DFT results

K2NiF4-type K2MgF4 by r²SCAN → bulk modulus 53 GPa
hexagonal calcium tantalum niobium oxide (CaTa3NbO11) (#182) by r²SCAN → bulk modulus 186 GPa
cubic intermetallic FePt8Ga7Sn8 (#216) by r²SCAN → bulk modulus 117 GPa
orthorhombic Al1 Li3 O5 Si1 (#33) by r²SCAN → bulk modulus 90 GPa
orthorhombic intermetallic Sr4NiZn3 (#25) by GGA-PBEsol → bulk modulus 28 GPa
triclinic zirconium niobium indium carbide (Zr8Nb7InC16) (#2) by r²SCAN → bulk modulus 260 GPa
hexagonal intermetallic AcPt2Al (#194) by r²SCAN → bulk modulus 107 GPa
CaPtCd (Pnma) by r²SCAN → bulk modulus 77 GPa